Calculations on full-Heusler LiIrGa2 ((110) single crystal, transport along [1-10], fully diffuse surface scattering (p = 0)) with r²SCAN + a Boltzmann size-effect model (remark: not checked against measurements; its bulk resistivity comes from a calculation that missed its lab check) yield a resistivity of a 5 nm wide square wire at 295 K of 33.7 micro-ohm cm, a resistivity of a 10 nm wide square wire at 295 K of 25.3 micro-ohm cm and a resistivity of a 20 nm wide square wire at 295 K of 21.2 micro-ohm cm. Calculations on tetragonal Mg2Rh [I4/mmm, no. 139] ((001) single crystal, in-plane transport perpendicular to [100], fully diffuse surface scattering (p = 0)) with r²SCAN + a Boltzmann size-effect model (remark: not checked against measurements; its bulk resistivity comes from a calculation that missed its lab check) yield a resistivity of a 5 nm wide square wire at 295 K of 41.4 micro-ohm cm, a resistivity of a 10 nm wide square wire at 295 K of 24.1 micro-ohm cm and a resistivity of a 20 nm wide square wire at 295 K of 15.3 micro-ohm cm. With r²SCAN + SOC + a Boltzmann size-effect model, we obtain for cubic Laves phase HfMo2 (orientation-averaged, single crystal, diffuse surface scattering (p = 0)) (remark: not checked against measurements; its bulk resistivity comes from a calculation that missed its lab check) a resistivity of a 5 nm wide square wire at 295 K of 35.9 micro-ohm cm, a resistivity of a 10 nm wide square wire at 295 K of 23.9 micro-ohm cm, a resistivity of a 20 nm wide square wire at 295 K of 17.8 micro-ohm cm and a resistivity of a 50 nm wide square wire at 295 K of 14.2 micro-ohm cm. Calculations on tetragonal Os2Al3 [I4/mmm, no. 139] ((111) single crystal, in-plane transport perpendicular to [1-10], fully diffuse surface scattering (p = 0)) with r²SCAN + a Boltzmann size-effect model (remark: not checked against measurements; its bulk resistivity comes from a calculation that missed its lab check) yield a resistivity of a 5 nm wide square wire at 295 K of 138 micro-ohm cm, a resistivity of a 10 nm wide square wire at 295 K of 86.8 micro-ohm cm and a resistivity of a 20 nm wide square wire at 295 K of 62.1 micro-ohm cm.